DFT results

ωB97M-V//r2SCAN+rVV10 predicts that the reaction [C4H9O3P]H* + Hf(NEtMe)4 → [C4H9O3P]Hf(NEtMe)3* + HNEtMe (Hf(NEtMe)4 = tetrakis(ethylmethylamido)hafnium) at a full inhibitor layer of butylphosphonic acid (bound by BuPO3H2 + OH* → PC4H10O3* + H2O; 3.4 per nm²) on amorphous SiO$_2$ with 4.1 OH/nm² (1.45 nm² cell) (remark: not checked against measurements; one patch of a glass that a learned potential made; the slab has a lower form; the top may be a constrained point on the way into the layer) has a transition-state energy relative to the separated reactants of -0.75 eV.